First-principles data

HSE06 hybrid DFT run on LaRhNiP2 (space group Cmme, orthorhombic), Co replacing Ni, 1 out of 6 finished: substitutional energy = 0.28 eV
r²SCAN+D3(BJ) run on AsS (space group P212121, orthorhombic), P replacing S (site 1 of 2), 1 out of 16 finished: substitutional energy = 1.59 eV
optPBE-vdW run on AsTe2 (space group C2/m, monoclinic), Br replacing Te (3-fold site), 1 out of 24 finished: substitutional energy = -0.95 eV
HSE06 hybrid DFT run on chalcopyrite AgInTe2, Pb replacing In, 1 out of 8 (remark: doubtful: it includes the strain energy of another functional's geometry) finished: substitutional energy = 1.19 eV